| Formula | Symmetry | Method | Wavelength of the dip in reflectivity [nm] | Reflectance at the local minimum of the reflection spectrum [%] |
|---|---|---|---|---|
| L12 TiCo₃ | - | r2SCAN | 390 | 55 |
| TiIrPdCu | F-43m | r2SCAN | 580 | 49 |
| L12 Cu₃Al | Pm-3m | r2SCAN | 560 | 31 |
| PuTe | Pm-3m | r²SCAN+rVV10 | 670 | 27 |
| CuSBr | P-3m1 | r²SCAN+rVV10 | 550 | 5 |
| Sc2TiSnC | P4/mmm | r2SCAN | 480 | 44 |
| V₃Mo₂Pd | P4/mmm | r2SCAN | 440 | 56 |
| CaAu₂Ge | Pnma | r2SCAN | 600 | 42 |